formula	symmetry	method	heat of formation [eV atom⁻¹]
hexagonal silver boride (Ag2B)	P6_3/mmc	DFT (LDA)	0.71
tetragonal GaInCuAuTe4	I-4	DFT-HSE06	-0.38